[RPBE//rev-vdW-DF2] Ru(acac)3 on Ru(10-15) precovered with 5.9 × 10¹⁴ Al atoms/cm², 1.69 nm² cell, acac: acetylacetonate (remark: the same calculation in rev-vdW-DF2 missed its lab check on clean surfaces; the clean surface was searched harder than the layer; it binds differently on the clean surface): change in adsorption energy from the clean surface (positive if weaker) = 1.76 eV
[RPBE//rev-vdW-DF2] HCOOH adsorbed on Mo(321) precovered with 2.4 (Cp) per nm², 1.67 nm² cell (remark: the same calculation in rev-vdW-DF2 missed its lab check on clean surfaces; the layer has a lower arrangement that the search missed; the clean surface's cell may differ in width): change in adsorption energy from the clean surface (positive if weaker) = 0.66 eV